Crystal	Space group	Theory	Modulus of rigidity [GPa]	Young's modulus E [GPa]
HfIrPt2	P4/mmm	r2SCAN	134	345
HfMoSn4	I4/mcm	r2SCAN	64	161
alpha-UO3	P-3m1	r²SCAN+U	49	136
TaPt	P4/mmm	PBE	119	307